Simulation summary

compound; space group; case; functional; remark; result
monoclinic ZrO2; P21/c, no. 14; Mg_Zr–V_O, charge -1, spin 1/2, on the O site with 3 Zr at a mean 2.09 Å, about C1 symmetry, nucleus: Zr with 7 O at 2.06 to 2.27 Å, 3.4 Å from the atom with the most spin; PBEsol on HSE06 geometries; -; Voronoi atomic spin population ρ 0.012 electrons
HfO2 (polar orthorhombic Pca2₁) doped with Nd on 6.25% of the cation sublattice and charge-balanced by vacancies on 1.56% of O sites; -; -2% biaxial strain relative to the polar phase's (001) plane, lowest-energy orientation for this phase, one Hf30Nd2O63 SQS cell; r²SCAN+rVV10; -; "cell volume divided by the number of cation sites 33.59 Å³; mean in-plane stress (tensile positive) -1.0 GPa"
gaseous ZnMeEt; -; name: ethyl(methyl)zinc; binary-encounter-Bethe (BEB) theory on G0W0 levels//ωB97X-D3(BJ); not checked against measurements; "total EI cross section (10 eV) 0.141 Å²; total EI cross section (12 eV) 0.556 Å²; total EI cross section (15 eV) 1.86 Å²; total EI cross section (20 eV) 4.58 Å²; total EI cross section (30 eV) 8.55 Å²; total EI cross section (50 eV) 11.8 Å²"
bare Ge(100), with buckled dimers (p(2×2)); -; N atom (bonded to 2 C and Hf) of intact adsorbed HfCp(NMe2)3, coverage 0.78 per nm²; HSE06 ΔSCF on r²SCAN+rVV10 geometries; "not checked against measurements; partly dissociated, with a bond stretched by over 18%"; N 1s CLS referenced to N bonded to 2 C and Hf in free CpHf(NMe2)3, average of 3 like atoms 0.06 eV
gas-phase oxidative addition Ir(hfac)(CO) + N2H4 → Ir(hfac)(NH2)2(CO); -; hfac: hexafluoroacetylacetonate; ωB97X-D3(BJ); -; "Ir Hirshfeld charge (first reactant) 0.16 e; d(N–N) of the reacting bond in the second reactant 1.42 Å; N–N Mayer BO (reacting bond of reactant 2) 1.08; Hirshfeld charge of the reacting N atom in the second reactant -0.23 e"
antimony at the Σ11 (332)[1-10] symmetric tilt boundary of body-centered cubic Mo; -; areal solute density 1/0.93 nm⁻²; RPBE; only its sign in r2SCAN was checked against measurements; Rice-Wang change in work of separation per solute atom, solute left in its as-cleaved position (negative if embrittling) -1.56 eV
amorphous 2:1:3 indium-gallium-zinc oxide; -; "O atom (bonded to 2 In and 2 Zn; 2.50 Å from the defect) at an O vacancy holding two H (charge +2; as one H on metal and a hydroxyl; the missing O was bonded to 4 In; nearest metals In at 2.2 Å, In at 2.2 Å, In at 2.5 Å, Zn at 3.0 Å and In at 3.1 Å)"; r²SCAN; "such values missed their lab check; a learned potential made the glass; includes a lasting rearrangement of the glass"; "¹⁷O quadrupole coupling constant (C_Q) -2.16 MHz; electric field gradient asymmetry parameter 0.60"
cubic InP; F-43m, no. 216; Mg_In–V_P, charge 0, atom: Mg with 3 P at 2.45 to 2.46 Å, part of the defect; r²SCAN ΔSCF; "such values missed their lab check, which had only other elements; one k-point can split like atoms by about 0.3 eV; the frozen core may make Mg's shifts 10 to 20% too large"; "Mg 2p BE shift referenced to the magnesium-on-indium defect with charge -1 0.91 eV; Mg 2p initial-state CLS vs. Mg_In (q = -1) 0.95 eV; final-state screening term in ΔEB(Mg 2p) relative to Mg_In(q = -1) -0.04 eV"
amorphous-phase Na2Si2O5; -; one triplet O2 molecule, at one cell's bottleneck, in a ring of 2 Na, 5 Si and 7 O atoms, centred 2.02 Å from the nearest atom of the undisturbed glass, closest contact O to O 2.37 Å, at the transition state; r²SCAN+rVV10; "a learned potential made the glass; bonds of the glass change; the search can miss sites where the gas takes an electron or reacts; a lower path may be missing"; "harmonic vibrational frequency of the guest's highest mode with the glass atoms frozen 1500 cm⁻¹; guest harm. vib. freq. (2nd highest, glass fixed) 340 cm⁻¹; ω_harm of the guest (3rd highest mode, fixed host) 310 cm⁻¹; 4th highest harmonic eigenfrequency of the guest with the glass immobilised 220 cm⁻¹; 5th highest harmonic eigenfrequency of the guest with the glass immobilised 200 cm⁻¹"
short-circuited TiN(111)/ZrO2(001)/TiN(111) capacitor with a polar Pca2_1 film and Ti-terminated electrodes; -; 8 cation planes thick, rock-salt TiN strained to fit the film, abrupt single-domain model, polarization counted from cubic fluorite, with 1/2 O removed and 1/2 N added for each outermost cation at its top interface, polarized away from the top interface; PBEsol on r²SCAN+rVV10 geometries; "not checked against measurements; includes any change in the interface's reconstruction"; energy change from the stoichiometric interface (relative to O2 and N2 at 0 K, uncorrected) 1.95 eV per O replaced
BAs:Te (F-43m, [Te] = 2.3×10²¹ cm⁻³, 6.25% of the As sublattice); -; neutral dopants arranged periodically, fixed undoped r2SCAN cell, without spin-orbit interaction; LAK on r²SCAN geometries; the same calculation in HSE06 missed its lab check; "εF − εv 2.069 eV; m*_opt (electrons) 0.423 m0; ħω_p 2.73 eV"
the reaction Ti(CH3)Cl3(g) → 1/4 TiC(s) + 3/4 TiCl4(g) + 3/4 CH4(g); -; -; r²SCAN+rVV10//rev-vdW-DF2; this method missed its lab check, putting depositions too far uphill; "reaction energy (electronic) -0.85 eV; reaction free energy at 200 °C with each gas at 1 bar -0.99 eV; reaction free energy at 300 °C with each gas at 1 bar -1.01 eV; reaction free energy at 400 °C with each gas at 1 bar -1.04 eV"
Al4Sb3As; P-43m; Re on Al's site, an ordered alloy; r²SCAN+rVV10; -; "net atomic charge of Re from Bader analysis, defect charge state +2 0.22 e; net atomic charge of Re from Bader analysis, defect charge state 0 0.11 e; net atomic charge of Re from Bader analysis, defect charge state -1 0.03 e"
exchange reaction AlF3(g) + SnCl4(g) → AlClF2(g) + SnCl3F(g); -; -; PW6B95-D3(BJ)//ωB97X-D3(BJ); not checked against measurements; 298 K reaction enthalpy 55.0 kJ mol⁻¹
added oxygen atom in amorphous Ti38B25N37; -; 1 cell, minimum-energy site, neighbor distances d(Ti) = 1.93, 2.04, 2.08 Å, excl. ZPE; r²SCAN; "not checked against measurements; a most stable site has a host atom moved to another place, and a lower one may have been missed; a learned potential made the glass"; incorporation energy per atom at the most stable site (triplet O2 gas reference) -4.79 eV
underdense amorphous InGaZnO4 of density 5.24 g/cm³; -; "Zn atom (neighbours O at 1.84, 1.90, 2.04 and 2.16 Å; nearest metal In at 3.00 Å; 3.02 Å from the defect) at interstitial H (charge +1; as a hydroxyl; nearest metals Zn at 2.5 Å, In at 2.7 Å, Zn at 3.0 Å, Zn at 3.1 Å and Ga at 3.4 Å)"; LAK on r²SCAN geometries; "such values missed their lab check; a learned potential made the glass; includes a lasting rearrangement of the glass"; "⁶⁷Zn NQCC (C_Q) 35.2 MHz; electric field gradient asymmetry parameter 0.58"